formula  symmetry  system  functional  result  experimental value
BiHg2Cl5  Pmc21  -  DFT-HSE06  theoretical smallest direct gap 3.36 eV  -
YSbBr6  P312  -  r²SCAN+rVV10  atomic volume 33.9 A^3/atom  -
hexagonal ZnMg₂BN₃  P-6m2, hexagonal  -  r²SCAN+rVV10 with independent particles and HSE06's gap, where absorption reaches 1 per μm  optical absorption edge taken at α = 1 μm⁻¹ 2.14 eV  -
ZrBe2  P6/mmm  -  DFT-r2SCAN  atomic volume 13.7 A^3/atom  -
trigonal BaAs₂O₆  P-31m, trigonal  temperature: 300  Boltzmann equation in PET-MAD, on a structure that the potential relaxed and DFT didn't  relative coherence contribution to the lattice thermal conductivity at 300 K (BTE, machine-learned potential) 3 %; proportion of heat-carrying phonon scattering due to 4-phonon interactions at 300 K (Peierls-Boltzmann equation, machine-learning force field) 4 %; cutoff MFP giving half of the total lattice thermal conductivity at 300 K by the BTE with a machine-learned force field 21.8 nm  -
tetragonal BiPb  P4/mmm, tetragonal  -  DFT-PBEsol  theoretical density 11.36 g/cm³; density of states at the Fermi energy 0.52 per eV per atom  -
rhombohedral ScCsSe₂  R-3m, rhombohedral  gap: own, wavelength: 589, thickness: 500  r²SCAN+rVV10  refractive-index anisotropy at 589 nm 0.307  -
orthorhombic Ir₃Zr₃Hf₂H  Cmcm, orthorhombic  -  DFT-r2SCAN  atomic volume 17.0 A^3/atom  -
triclinic PbK₂O₂  P-1, triclinic  -  DFT-HSE06  theoretical electronic band gap 2.73 eV  -
tetragonal PtRb₂O  P4/mmm, tetragonal  -  DFT-HSE06  net spin moment 0.00 μB per atom  -
hexagonal CaBa₂Cl₆  P-62m, hexagonal  -  the Bethe-Salpeter equation (on r²SCAN's bands)  Bethe-Salpeter binding energy E_b of the first singlet exciton 0.573 eV; exciton singlet–triplet splitting 22.5 meV  -
rhombohedral Sn₄P₃  R-3m, rhombohedral  -  DFT-r2SCAN  theoretical density 5.78 g/cm³; cohesive energy of the solid 3.32 eV atom⁻¹; density of states at the Fermi energy 0.24 per eV per atom  density 5.87 g/cm³ (As3Sn4 type, X-ray diffraction)